Computed values

Al$_2$AsB$_2$N$_3$ in P3m1, no. 156 by LDA => computed bandgap energy 0.00 eV
YPdZnAl in F-43m by MACE-MPA-0 (machine-learned potential) => volume 18.4 Å³ per atom